DFT results

## AlBN2 (P3m1, no. 156), (11-20) facet, 7.1 Å slab
PBEsol results
electron affinity: 2.58 eV